Calculations on a ZrN (100) [Fm3̄m] contact on InSb (100) [F4̄3m] with r²SCAN+rVV10 with HSE06 band edges (remark: this method failed a lab check: a barrier's change between two metals on one substrate) yield an E_c − E_F at the interface of -0.0741 eV and an E_F − E_v at the interface of 0.163 eV.
Calculations on monolayer BiOBr on TaN(110) with r²SCAN+rVV10 with HSE06 band edges (remark: the sheet didn't stay whole; this method failed a lab check: a barrier's change between two contacts, against spectra) yield an E_c − E_F at the interface of 0.251 eV and an E_F − E_v at the interface of 2.86 eV.
With r²SCAN+rVV10 with HSE06 band edges, we obtain for an IrO₂ (110) [P4₂/mnm] contact on Mg₂NF (001) [I4₁/amd] (remark: this method failed a lab check: a barrier's change between two metals on one substrate) an E_c − E_F at the interface of 2.74 eV and an E_F − E_v at the interface of 0.937 eV.
With r²SCAN+rVV10 with HSE06 band edges, we obtain for Rh (111) deposited on Sr-terminated SrHfO₃ (101) an E_c − E_F at the interface of 2.89 eV.